Simulation summary

4H-silicon carbide, interstitial iron atom (Fe(i)), 4H polytype, charge -1, spin 1/2, about C1 symmetry, nucleus: Fe with 4 C at 1.98 to 2.02 Å and 6 Si at 2.19 to 2.27 Å, part of the defect and with the most spin / DD-PBE0 on HSE06 geometries / net spin on the atom (in its Voronoi cell) 0.880 electrons
amorphous In-Ga-Zn oxide (In:Ga:Zn = 3:2:1), O atom (bonded to 1 In and 2 Ga; 2.60 Å from the defect) at interstitial H (charge -1; as a hydroxyl; nearest metals Zn at 2.3 Å, In at 2.5 Å, Ga at 2.6 Å, In at 2.8 Å and In at 3.4 Å) / HSE06 on r²SCAN geometries (remark: such values missed their lab check; a learned potential made the glass; it may ionize in a larger cell; metals trap two of the electrons, and in HSE06 such forms are almost never as stable as charge +1) / quadrupole coupling C_Q of ¹⁷O 3.24 MHz